First-principles data

perovskite cadmium metatitanate (#62) by DFT-r2SCAN -> onset of strong absorption (10 per μm) 3.001 eV, reflectance at 589 nm 21.56 %, refractive index at 589 nm 2.734, extinction coefficient at 589 nm 0.000, refractive index at 193 nm 1.783, extinction coefficient at 193 nm 1.176
Zn2LuSbO6 (C2/m) by DFT-HSE06 -> onset of strong absorption (10 per μm) 5.206 eV, reflectance at 589 nm 10.54 %, refractive index at 589 nm 1.962, extinction coefficient at 589 nm 0.000, refractive index at 193 nm 2.264, extinction coefficient at 193 nm 0.432
O1 Sr2 Te1 (#129), P = 6 GPa by evGW0@r²SCAN -> onset of strong absorption (10 per μm) 4.320 eV, reflectance at 589 nm 14.45 %, refractive index at 589 nm 2.226, extinction coefficient at 589 nm 0.000, refractive index at 193 nm 2.471, extinction coefficient at 193 nm 1.299
xenon (#229) by QSGW -> onset of strong absorption (10 per μm) 10.73 eV, reflectance at 589 nm 3.066 %, refractive index at 589 nm 1.425, extinction coefficient at 589 nm 0.000, refractive index at 193 nm 1.504, extinction coefficient at 193 nm 0.000 [observed: Xe (solid, Fm-3m): refractive index = 1.443 (at 546.1 nm, solid at the triple point)]